Simulation summary

revM06 predicts that GaAlAsBi in P3m1 has a calculated lowest direct band-gap energy E$_{dir}$ of 1.137 eV.
rVV10 predicts that Sn$_2$HfS$_6$ in R-3 (under 2 GPa) has a minimum optical phonon frequency ω$_{min}$ at the Γ point (imaginary modes negative) of 17.21 cm⁻¹.